Calculated properties

[DFT (r2SCAN)] BeAl2S4 in I-42m, (001) surface: surface formation energy = 0.68 J/m²
[DFT (r2SCAN)] GaSiO₃(112) slab in I4₁/a (remark: may be polar): surface formation energy = 0.91 J/m²
[DFT (r2SCAN)] Mg₂PtGa(10-10) slab in P6₃/mmc: surface formation energy = 1.22 J/m²
[r2SCAN+rVV10] AgPN₂(100) slab in I-42d: surface formation energy = 1.95 J/m²
[DFT (r2SCAN)] Mn6FeRh in P4/mmm, (221) surface: surface formation energy = 2.15 J/m²
[DFT (r2SCAN)] Nb3Si in I-4, (100) surface: surface formation energy = 2.48 J/m²
[DFT (r2SCAN)] Ir₂InB₂(103) slab in I4/mmm: surface formation energy = 1.29 J/m²
[r2SCAN+rVV10] chalcopyrite zinc tin arsenide(001) slab: surface formation energy = 0.88 J/m²
[DFT (r2SCAN)] CuHgInTe₃(100) slab in Cm: surface formation energy = 0.32 J/m²
[DFT (r2SCAN)] Rh₄Cu(01-18) slab in R-3m: surface formation energy = 2.28 J/m²
[DFT (r2SCAN)] CaMn₂Bi₂(10-11) slab in P-3m1: surface formation energy = 0.42 J/m²
[DFT (r2SCAN)] Sc₆TeSe₂(001) slab in P2₁/c: surface formation energy = 0.84 J/m²
[DFT (r2SCAN)] LaNi4Pt in Cmmm, (201) surface: surface formation energy = 1.81 J/m²
[DFT (r2SCAN)] SrCa₂Lu₆O₁₂(10-10) slab in P-6: surface formation energy = 1.07 J/m²
[r2SCAN+rVV10] BiSe₂ (bismuth diselenide) in C2/m, (001) slab: surface formation energy = 0.26 J/m²
[DFT (r2SCAN)] Bi₆O₈S(2-1-16) slab in R-3 (remark: perhaps lowered by a distortion): surface formation energy = 0.28 J/m²
[DFT (r2SCAN)] BaTe₄O₉(10-1) slab in C2/c (remark: perhaps lowered by a distortion): surface formation energy = 0.43 J/m²
[DFT-PBEsol] MgIr₂(10-13) slab in P6₃/mmc: surface formation energy = 2.14 J/m²
[r2SCAN+rVV10] Zn2SiO4 in I-42d, (110) surface: surface formation energy = 1.29 J/m²
[DFT (r2SCAN)] PaZnGa(20-23) slab in P6₃/mmc: surface formation energy = 1.44 J/m²
[DFT (r2SCAN)] CaPtZn₂(041) slab in Cmcm: surface formation energy = 0.94 J/m²
[DFT (r2SCAN)] Y2Zr2N3 in R-3m, (0001) surface: surface formation energy = 1.10 J/m²
[r2SCAN+rVV10] TaNbB(150) slab in Cmcm: surface formation energy = 3.28 J/m²
[DFT (r2SCAN)] Zr₂Ir₃In₂(0001) slab in R-3m: surface formation energy = 0.81 J/m²